First-principles data

- wurtzite ZnS, P_{S}: HSE06 hybrid DFT zero phonon line (electron capture at charge 0) 2.55 eV, relaxation energy (electron capture at charge 0) 0.43 eV, mean phonon energy (electron capture at charge 0) 33 meV, lower bound on the Huang Rhys factor (electron capture at charge 0) 12.8, classical barrier to nonradiative capture (electron capture at charge 0) 2.64 eV, emission peak if radiative (electron capture at charge 0) 2.12 eV
- baddeleyite-type HfO2, Sc_{Hf}-Sr_{Hf} complex: HSE06 hybrid DFT (remark: the host may rearrange around Sc_Hf–Sr_Hf(0); shallow levels aren't counted) highest stable charge 0 e